Simulation summary

Crystal & Space group & Functional & Result \\
\hline
Zr2Fe12As7 & Pm, monoclinic & r²SCAN & density of states at the Fermi level 0.44 per eV per atom \\
Nb7Fe3B8 & P6/mmm, hexagonal & r²SCAN & mean Bader basin volume V_Bader of Nb 12.2 Å^3; mean Bader basin volume V_Bader of Fe 11.9 Å^3; mean Bader basin volume V_Bader of B 9.7 Å^3 \\
KCdB3O6 & C2/c, monoclinic & HSE06 & theoretical minimum direct energy gap 5.63 eV; theoretical band-gap energy (incl. SOC) 5.57 eV \\
YbFeON & Pca21, orthorhombic & r²SCAN & maximum integrated spin magnetization within an atomic sphere 3.13 μB; mean spin splitting ⟨ΔE_s⟩ of the filled bands (topmost 1 eV) 0.002 eV; avg. spin splitting (CBM to CBM + 1 eV) 0.009 eV; total energy of the lowest non-AM ordering minus that of the lowest AM ordering 8.1 meV per magnetic atom \\
C15 TiFe2 & Fd-3m & r²SCAN & mean Bader basin volume V_Bader of Ti 10.9 Å^3; mean Bader basin volume V_Bader of Fe 14.4 Å^3 \\
YIr2Al2 & I4/mmm & r²SCAN & λ at the reflectance dip 420 nm; reflectance R(λ_dip) 50 % \\
CaMnGe3 & P63/mmc, hexagonal & r²SCAN & Mn–Ge nearest-neighbor distance 2.51 Å; Ca–Ge nearest-neighbor distance 3.06 Å \\
SrAu2S2 & I41/amd & r2SCAN+rVV10 & elastic stiffness constant C11 74.0 GPa; elastic stiffness constant C12 14.3 GPa; elastic stiffness constant C13 36.7 GPa; elastic stiffness constant C33 121 GPa; elastic stiffness constant C44 9.5 GPa; elastic stiffness constant C66 8.3 GPa \\
Cs2RbUSe4 & P2/m & r2SCAN+rVV10 & atomic volume 37 Å³ per atom \\
LiUSn2S5 & Cmc21, orthorhombic & r2SCAN+rVV10 shifted to the HSE06 gap & refractive index extrapolated to infinite wavelength 2.93; electronic part of the relative permittivity (ε_el) 8.60; n at 589 nm 3.26; birefringence in the long-wavelength limit 0.380; birefringence Δn at 589 nm 0.513; direct absorption edge (α = 1 μm⁻¹) 1.16 eV \\
Sr2CaOsO6 & P21/c & r²SCAN & E_f -2.5 eV/atom \\
BaRh2AsP & Cmcm & HSE06 & theoretical band-gap energy 0.0 eV \\